At the HSE06 hybrid DFT level, CaAu2SiSTe3 in Cm (remark: without LO-TO splitting) shows a highest zone-center phonon of 484 cm-1.

According to r2SCAN meta-GGA, Ta2CrMn2Fe in C2/m (remark: doubtful) has a mean distance from the Fe site to its 12 nearest neighbours of 2.648 Å.

At the r2SCAN meta-GGA level, tetragonal Ni3Zn in #123 shows a lowest optical phonon at the zone centre (negative if imaginary) of 146.5 cm⁻¹.

According to r2SCAN meta-GGA, tetragonal CaZnO2 in #123 has a density of states within about 0.2 eV of the Fermi level of 0.043 states/eV per atom.

At the PET-MAD-S 1.6 (machine-learned potential) level, hexagonal KBrCl2 in #194 shows a shear modulus (Hill average) of 1.30 GPa, a Young's modulus (Hill average) of 3.77 GPa, an elastic constant C11 of 12.25 GPa, an elastic constant C12 of 8.22 GPa, an elastic constant C13 of 11.87 GPa and an elastic constant C33 of 27.92 GPa.

According to r2SCAN meta-GGA, tetragonal Ti2VIr2CuGa2 in #115 has a volume of 14 Å³/atom.

At the r2SCAN meta-GGA level, trigonal MgLuPt2Al2 in #164 (cell parameters taken from MgLaPt2Al2) shows a resistivity times mean free path, ρλ (along c) of 16.07 10⁻¹⁶ Ω m².

According to BEEF-vdW, Si2CGe in Pmn21 (+2.4% uniaxial strain along [010]) has a calculated band gap of 0.0 eV.

According to HSE06 hybrid DFT, rhombohedral Ga5As2Sb3 in #166 has a density of states within about 0.2 eV of the Fermi level of 0.384 states/eV per atom.

At the PET-OMAD-S (machine-learned potential) level, tetragonal MgCdHgTe3 in #115 shows a volume of 34 Å³/atom.

At the PET-OMat-S (machine-learned potential) level, rhombohedral Zn3InSnSe2 in #166 shows an elastic constant C44 of 14.53 GPa, a Poisson's ratio (Hill average) of 0.382, a longitudinal speed of sound in a polycrystal of 3.200 km/s, a transverse speed of sound in a polycrystal of 1.397 km/s and an elastic Debye temperature of 169.1 K.

At the DFT (PBEsol) level, Ti2PtSi2 in Immm shows a formation energy of -0.9 eV/atom.

According to r2SCAN meta-GGA, Hf2TiPt9 in P-3m1 (-0.75% biaxial strain in the (0001) plane) (remark: without LO-TO splitting) has a highest zone-center phonon of 199 cm-1.

At the PET-MAD-S 1.6 (machine-learned potential) level, tetragonal K2PtF4 in #123 (remark: without LO-TO splitting) shows a highest zone-center phonon of 532 cm-1.

At the DFT (PBEsol) level, rhombohedral Sr2AgSb in #166 shows a bulk modulus of 38 GPa.

According to r2SCAN meta-GGA, monoclinic Cu3Y2AlO6 in #12 (remark: doubtful: the cell and its end members may not have kept one structure) has an energy of mixing from CuAlO2 and CuYO2 in the R-3m structure of 74.12 meV/atom.